* TaMo3 [P21/m]: r²SCAN (ρλ)_max (worst transport axis) 11.2 ×10⁻¹⁶ Ω m²
* SrMgZn [P21/c]: r²SCAN (ρλ)_max (worst transport axis) 30.1 ×10⁻¹⁶ Ω m²
* NbFe<sub>2</sub>Ir [#123]: r²SCAN (ρλ)_max (worst transport axis) 9.26 ×10⁻¹⁶ Ω m²
* CaRhSi<sub>3</sub> [#107]: r²SCAN (ρλ)_max (worst transport axis) 17.1 ×10⁻¹⁶ Ω m²
* La<sub>5</sub>Pd<sub>2</sub>Pt<sub>5</sub> [#12]: r²SCAN (ρλ)_max (worst transport axis) 28.3 ×10⁻¹⁶ Ω m²
* Zr5RuCu4 [P4/mmm]: r²SCAN (ρλ)_max (worst transport axis) 42.2 ×10⁻¹⁶ Ω m², spin polarization of the current -26 %
* La<sub>2</sub>ScAu<sub>2</sub> [#127]: r²SCAN (ρλ)_max (worst transport axis) 20.4 ×10⁻¹⁶ Ω m², spin polarization of the current 2 %
* hexagonal MnPtGa: r²SCAN (ρλ)_max (worst transport axis) 11.2 ×10⁻¹⁶ Ω m², spin polarization of the current 30 %
* BaScZn4 [P6/mmm]: r²SCAN (ρλ)_max (worst transport axis) 101 ×10⁻¹⁶ Ω m²
* Sr<sub>2</sub>Al<sub>2</sub>Ge<sub>2</sub>P [#12]: r²SCAN (ρλ)_max (worst transport axis) 78.5 ×10⁻¹⁶ Ω m²
* Mg<sub>3</sub>Rh<sub>4</sub>Ga [#123]: r²SCAN (ρλ)_max (worst transport axis) 9.85 ×10⁻¹⁶ Ω m²
* Ba2RhPt3Sn4 [P-4m2]: r²SCAN (ρλ)_max (worst transport axis) 48.9 ×10⁻¹⁶ Ω m²
* SrY<sub>5</sub> [#8]: r²SCAN (ρλ)_max (worst transport axis) 105 ×10⁻¹⁶ Ω m²
* V<sub>2</sub>FeNi<sub>6</sub> [#12]: r²SCAN (ρλ)_max (worst transport axis) 19.1 ×10⁻¹⁶ Ω m², spin polarization of the current 14 %
* Pd2Pt4In2B [I4/mmm]: r²SCAN (ρλ)_max (worst transport axis) 22.4 ×10⁻¹⁶ Ω m²
* La<sub>2</sub>Au<sub>3</sub>Al<sub>4</sub>Si [#115]: r²SCAN (ρλ)_max (worst transport axis) 34.0 ×10⁻¹⁶ Ω m²
* Sr<sub>2</sub>Au<sub>6</sub>AlSi [#166]: r²SCAN (ρλ)_max (worst transport axis) 28.6 ×10⁻¹⁶ Ω m²
* Ca<sub>5</sub>Pd [#51]: r²SCAN (ρλ)_max (worst transport axis) 26.5 ×10⁻¹⁶ Ω m²
* La<sub>5</sub>AuGa<sub>4</sub>Al<sub>15</sub> [#107]: r²SCAN (ρλ)_max (worst transport axis) 23.6 ×10⁻¹⁶ Ω m²
* Fr2CuO2 [I4/mmm]: r2SCAN+rVV10 (ρλ)_max (worst transport axis) 325 ×10⁻¹⁶ Ω m², spin polarization of the current -100 %
* PdSnTe<sub>3</sub> [#11]: r2SCAN+rVV10 (ρλ)_max (worst transport axis) 38.5 ×10⁻¹⁶ Ω m²
* RuRh<sub>3</sub>Pt<sub>4</sub> [#12]: r²SCAN (ρλ)_max (worst transport axis) 5.49 ×10⁻¹⁶ Ω m²
* Ba<sub>3</sub>Au<sub>2</sub>Sb<sub>2</sub> [#12]: r2SCAN+rVV10 (ρλ)_max (worst transport axis) 109 ×10⁻¹⁶ Ω m²
* Sr2ZnAl3 [Pmm2]: r²SCAN (ρλ)_max (worst transport axis) 33.6 ×10⁻¹⁶ Ω m²